Q: What does r2SCAN+rVV10 give for Sn2SeS (P21/m, No. 11)?
A: The Sn-projected mean phonon frequency is 92 cm^-1, the Se-projected mean phonon frequency is 126 cm^-1 and the S-projected mean phonon frequency is 201 cm^-1.

Q: What does r2SCAN+U+rVV10 give for CdCl2-type NiCl2 (R-3m)?
A: The Ni-projected mean phonon frequency is 178 cm^-1 and the Cl-projected mean phonon frequency is 206 cm^-1.

Q: What does DFT-r2SCAN give for zinc pyroarsenate (C2/c, No. 15)?
A: The Zn-projected mean phonon frequency is 178 cm^-1, the As-projected mean phonon frequency is 329 cm^-1 and the O-projected mean phonon frequency is 463 cm^-1.

Task: estimate the r2SCAN+U result for CaFe4O6 (Cmcm, No. 63).
Answer: Ca-projected mean phonon frequency 230 cm^-1, Fe-projected mean phonon frequency 219 cm^-1 and O-projected mean phonon frequency 395 cm^-1

Q: What does r2SCAN+U give for NiVF6 (P-1, No. 2)?
A: The Ni-projected mean phonon frequency is 228 cm^-1, the V-projected mean phonon frequency is 372 cm^-1 and the F-projected mean phonon frequency is 312 cm^-1.

Q: What does DFT-r2SCAN give for CuSbO3F (P-1, No. 2)?
A: The Cu-projected mean phonon frequency is 210 cm^-1, the Sb-projected mean phonon frequency is 225 cm^-1, the O-projected mean phonon frequency is 464 cm^-1 and the F-projected mean phonon frequency is 296 cm^-1.

Q: What does DFT-r2SCAN give for potassium barium phosphate (Pnma, No. 62)?
A: The K-projected mean phonon frequency is 122 cm^-1, the Ba-projected mean phonon frequency is 106 cm^-1, the P-projected mean phonon frequency is 634 cm^-1 and the O-projected mean phonon frequency is 460 cm^-1.

Task: estimate the r2SCAN+rVV10 result for manganese bismuth telluride (R-3m, No. 166).
Answer: ⟨ω_ph⟩ 89 cm^-1, equivalent Debye temperature for the first phonon frequency moment 171 K, maximum phonon gap width Δω_max 0 cm^-1, ZPE 16.6 meV/atom and specific heat at constant volume at 298 K 0.174 kJ/(kg K)

Task: estimate the DFT-r2SCAN result for AgZnF5 (P-1, No. 2).
Answer: Ag-projected mean phonon frequency 197 cm^-1, Zn-projected mean phonon frequency 193 cm^-1 and F-projected mean phonon frequency 282 cm^-1

Task: estimate the r2SCAN+rVV10 result for BaSrS2 (P4/nmm, No. 129).
Answer: Ba-projected mean phonon frequency 96 cm^-1, Sr-projected mean phonon frequency 110 cm^-1 and S-projected mean phonon frequency 187 cm^-1

Q: What does DFT-r2SCAN give for Ca2AlF8 (C2/m)?
A: The ⟨ω_ph⟩ is 288 cm^-1, the equivalent Debye temperature for the first phonon frequency moment is 553 K, the maximum phonon gap width Δω_max is 39 cm^-1, the ZPE is 53.6 meV/atom and the specific heat at constant volume at 298 K is 0.884 kJ/(kg K).

Q: What does r2SCAN+rVV10 give for Rb2AgPS4 (P-1)?
A: The Rb-projected mean phonon frequency is 72 cm^-1, the Ag-projected mean phonon frequency is 73 cm^-1, the P-projected mean phonon frequency is 402 cm^-1 and the S-projected mean phonon frequency is 232 cm^-1.